Calculated properties

Within DFT-PBEsol, cubic AgTe8V4 (No. 216) is found to have a lowest optical phonon at the zone centre (negative if imaginary) of 63.98 cm⁻¹.
tetragonal AlCa5Mg4 (No. 123) was studied in DFT-PBEsol, where its lowest optical phonon at the zone centre (negative if imaginary) equals 64.79 cm⁻¹.
tetragonal CuGe2LaNi (No. 129) was studied in DFT-PBEsol, where its lowest optical phonon at the zone centre (negative if imaginary) equals 73.00 cm⁻¹.
cubic BaInPd (No. 198) was studied in PET-OMat-S (machine-learned potential), where its lowest optical phonon at the zone centre (negative if imaginary) equals 33.42 cm⁻¹.
rhombohedral CaO3Zr (No. 148) was studied in DFT-PBEsol, where its lowest optical phonon at the zone centre (negative if imaginary) equals 159.4 cm⁻¹.
Within PET-MAD-S 1.6 (machine-learned potential), tetragonal GaHfV (No. 129) is found to have a lowest optical phonon at the zone centre (negative if imaginary) of 88.00 cm⁻¹.
orthorhombic AuO3Ra2 (No. 71) was studied in DFT-PBEsol, where its lowest optical phonon at the zone centre (negative if imaginary) equals 63.67 cm⁻¹.
NbMoGe4 (C2/m) was studied in DFT-PBEsol, where its lowest optical phonon at the zone centre (negative if imaginary) equals 147.2 cm⁻¹.